Calculated properties

Task: estimate the r²SCAN result for cubic Ti2NbRu (space group No. 225).
Answer: volumetric mass density 7.69 g/cm3, E_coh per atom 5.78 eV per atom and DOS(E_F) 1.307 per eV per atom

Q: What does PBEsol+DMFT at 600 K with a fixed double counting, paramagnetic give for orthorhombic Ti2SeS2 (space group No. 71) (double counting: fixed, kelvin: 600)?
A: The DMFT spectral gap in the paramagnetic state is 0.0 eV, the DMFT quasiparticle mass enhancement m*/m_b is 1.3, the linear specific-heat coefficient γ (DMFT, per f.u.) is 9.8 mJ/(mol K²), the max. long-lived local moment m_z (DMFT, PM phase) is 0.2 μB and the largest instantaneous local magnetic moment along one axis from DMFT is 1.56 μB.

Task: estimate the GGA-PBE result for orthorhombic Ba2MgP2 (space group No. 72).
Answer: atomic volume 30.2 Å3/atom

Q: What does r²SCAN+rVV10 give for HoS (space group Fm-3m)?
A: The volumetric mass density is 8.05 g/cm3 and the DOS(E_F) is 0.41 per eV per atom.

Task: estimate the a fit to the RPA's screening (on r²SCAN's bands) result for trigonal K3Au(N3)2 (space group No. 164).
Answer: inverse screening length 1.17 Å⁻¹

Task: estimate the GGA-PBE result for PdPtAl (space group Pnma).
Answer: magnetization M 0.00 Bohr magnetons per atom

Q: What does r²SCAN give for rhombohedral Na3SnNb2N5 (space group No. 160)?
A: The theoretical E_g^dir is 1.03 eV.

Q: What does GGA-PBE give for tetragonal Ti3Ta2Os5 (space group No. 123)?
A: The magnetization M is 0.00 Bohr magnetons per atom.

Task: estimate the r²SCAN+rVV10 result for monoclinic KNaTiO3 (space group No. 15).
Answer: bulk modulus 71 GPa

Q: What does HSE give for cubic manganese arsenide (space group No. 225)?
A: The magnetization M is 2.00 Bohr magnetons per atom.
As measured, MnAs (NiAs type, P63/mmc) has a saturation moment per atom of 1.7 μB (extrapolated to 0 K, magnetization).

Q: What does r²SCAN+rVV10 give for rhombohedral silicon diphosphide (space group No. 146)?
A: The magnetization M is 0.00 Bohr magnetons per atom.

Q: What does r²SCAN give for rhombohedral Li3PtTl (space group No. 160)?
A: The theoretical energy band gap is 0.00 eV.

Task: estimate the r²SCAN result for trigonal CeOs3Al2 (space group No. 164).
Answer: formation energy from the elements -0.20 eV per atom

Task: estimate the r²SCAN+rVV10 result for BaTi(BO3)2 (space group P63/m) (no spin).
Answer: formation energy from the elements -3.09 eV per atom

Q: What does r²SCAN+rVV10 give for Si4BiAs5 (space group Cm)?
A: The bulk modulus is 29 GPa.

Q: What does r²SCAN+U+rVV10 fit to orders, Monte Carlo give for triclinic V3TeBr7 (space group No. 1)?
A: The Curie temperature from energy mapping is 32 K.

Task: estimate the PBEsol, harmonic result for NaBaSb (space group P63/mmc) (element: Ba).
Answer: softest optical mode frequency at q = 0 in GGA-PBEsol (negative if unstable) -24 1/cm, PBEsol maximum zone-center phonon frequency without the nonanalytic term 206 1/cm, lowest cell-doubling zone-boundary phonon frequency from PBEsol (imaginary frequencies given as negative) -46 1/cm, largest imaginary phonon frequency from PBEsol (shown as negative, 0 if none) -46 1/cm and maximum phonon frequency (PBEsol) 210 1/cm

Q: What does r²SCAN give for ScNbS2 (space group P63/mmc)?
A: The magnetization M is 0.00 Bohr magnetons per atom.

Task: estimate the r²SCAN result for triclinic Na3Li4Cu2Cl11 (space group No. 2).
Answer: maximum atomic magnetic moment μ_max 0.58 μB, spontaneous magnetization 0.00 T and energy of the lowest non-ferromagnetic order relative to the ferromagnetic state -6 meV per magnetic atom

Q: What does r²SCAN+rVV10 give for orthorhombic CsHgGaF6 (space group No. 47)?
A: The magnetization M is 0.00 Bohr magnetons per atom.

Task: estimate the r²SCAN result for tetragonal Mn2NiGa.
Answer: maximum atomic magnetic moment μ_max 3.64 μB, spontaneous magnetization 0.14 T, magnitude of the spin polarization at the Fermi level 8 % and energy of the lowest non-ferromagnetic order relative to the ferromagnetic state -184 meV per magnetic atom

Task: estimate the r²SCAN+U+rVV10 result for CrTiO3 (space group Ibca).
Answer: magnetization M 0.80 Bohr magnetons per atom

Q: What does r²SCAN give for Ruddlesden-Popper Sr2ZrO4 (space group No. 139) (remark: the crystal is unstable)?
A: The ΔE for O2 release is 11.42 eV per molecule.

Task: estimate the r²SCAN result for monoclinic copper(I) perrhenate (space group No. 15).
Answer: atomic volume 12.2 Å3/atom

Task: estimate the r²SCAN result for orthorhombic CuGe2N3 (space group No. 44).
Answer: atomic volume 11.1 Å3/atom

Q: What does r²SCAN+U give for colquiriite-type LiCaCrF6 (remark: the magnetic order is undecided)?
A: The magnetization M is 0.33 Bohr magnetons per atom.

Task: estimate the HSE result for trigonal Mg2ZnP2 (space group No. 164).
Answer: theoretical energy band gap 1.57 eV

Task: estimate the r²SCAN+rVV10 result for trigonal Cs2SiTeO6 (space group No. 163).
Answer: shear modulus G 23.3 GPa and Young's modulus of elasticity 57.3 GPa

Task: estimate the r²SCAN+rVV10 result for pyrite-type MnSe2 (space group Pa-3).
Answer: magnetization M 0.00 Bohr magnetons per atom
As measured, MnSe2 (P-3m1) has a saturation moment per atom of 1.3 μB (monolayer, film, approximate, MBE-grown on GaSe-seeded GaAs).

Q: What does r²SCAN+U give for orthorhombic CeGdSc2O6 (space group No. 26) (remark: the magnetic order is undecided)?
A: The maximum atomic magnetic moment μ_max is 6.86 μB, the spontaneous magnetization is 0.00 T and the energy of the lowest non-ferromagnetic order relative to the ferromagnetic state is 0.0 meV per magnetic atom.

Q: What does r²SCAN give for monoclinic Li3Ba2TaN4 (space group No. 15)?
A: The atomic volume is 15.4 Å3/atom.

Task: estimate the r²SCAN result for tetragonal YNpCN (space group No. 129).
Answer: magnetization M 0.00 Bohr magnetons per atom